First-principles data

Q: What does DFT (PBEsol) give for TaPtCuAl (F$\bar{4}$3m, cubic)?
A: The DOS near E$_{F}$ (about ±0.2 eV) is 0.493 states/eV per atom, the mean Fermi speed is 4.682 10⁵ m/s, the Hill shear modulus is 36.69 GPa, the Hill Young's modulus E$_{H}$ is 103.8 GPa, the second-order elastic constant C$_{11}$ is 219.8 GPa and the second-order elastic constant C$_{12}$ is 195.9 GPa.

Q: What does DFT-LDA give for Sc$_{2}$Ir (I4/mmm, tetragonal)?
A: The DOS near E$_{F}$ (about ±0.2 eV) is 1.065 states/eV per atom and the mean Fermi speed is 2.909 10⁵ m/s.

Q: What does HSEsol give for CaLi$_{2}$InS$_{4}$ (I$\bar{4}$2m, tetragonal)?
A: The DOS near E$_{F}$ (about ±0.2 eV) is 0.573 states/eV per atom.

Q: What does OFR2 give for TiRuCu$_{2}$ (P4/mmm, tetragonal)?
A: The DOS near E$_{F}$ (about ±0.2 eV) is 0.268 states/eV per atom and the mean Fermi speed is 3.087 10⁵ m/s.

Q: What does HSE06 hybrid DFT give for BaSrTa$_{2}$O$_{6}$ (P4/mmm, tetragonal) (shear strain of +3.6% between the [001] and [110] directions)?
A: The DOS near E$_{F}$ (about ±0.2 eV) is 0.210 states/eV per atom, the E$_{strained}$ − E$_{unstrained}$ is 3.279 meV/atom and the shearing stress is 2.273 GPa.

Task: estimate the HSE06 hybrid DFT result for Ca$_{2}$Cu$_{2}$Sn (Cmmm, orthorhombic).
Answer: DOS near E$_{F}$ (about ±0.2 eV) 0.372 states/eV per atom

Q: What does AM05+SOC give for WHfS$_{4}$ (P$\bar{6}$m2, hexagonal)?
A: The DOS near E$_{F}$ (about ±0.2 eV) is 0.226 states/eV per atom.

Task: estimate the OFR2 result for SrCa$_{2}$Ga (P4/mmm, tetragonal).
Answer: DOS near E$_{F}$ (about ±0.2 eV) 0.878 states/eV per atom

Task: estimate the WC result for PdCuS$_{2}$ (Pmna, orthorhombic).
Answer: DOS near E$_{F}$ (about ±0.2 eV) 0.289 states/eV per atom

Q: What does HSEsol give for KIn$_{4}$ (I4/mmm, tetragonal)?
A: The DOS near E$_{F}$ (about ±0.2 eV) is 0.244 states/eV per atom.

Q: What does DFT (PBEsol) give for ZrZnSb2 (Amm2)?
A: The DOS near E$_{F}$ (about ±0.2 eV) is 0.606 states/eV per atom, the direction-averaged ω$_{p}$ is 5.126 eV and the (ρλ)_avg over directions is 12.50 10⁻¹⁶ Ω m².

Task: estimate the vdW-DF result for Sn$_{5}$C (P3m1, trigonal).
Answer: DOS near E$_{F}$ (about ±0.2 eV) 0.299 states/eV per atom